Computed values

Formula, Case, Method, Remark, Result
clean (10-10) surface of AlN, "surface Al atom (bonded to 3 N, and to O of the adsorbate; 0.1 Å below the adsorbate-free surface's top heavy atom) beside intact adsorbed EtOH, at a coverage of 1.08/nm²", r2SCAN ΔSCF on r2SCAN+rVV10 geometries, "its lab check passed, but had no case like this; at best metastable, as a reacted form is lower", binding energy offset of the aluminum 2p3/2 photoemission peak from the substrate's own peak 0.62 eV; initial-state Al 2p3/2 chemical shift referenced to the substrate signal 0.37 eV; relaxation contribution to the Al 2p3/2 chemical shift with respect to the substrate peak 0.25 eV
MeNH2 adsorbed on bare Ru(0001), "intact molecule, surface coverage 0.99 nm^-2", rev-vdW-DF2, -, d_min(N_ads-Ru_surf) 2.21 Å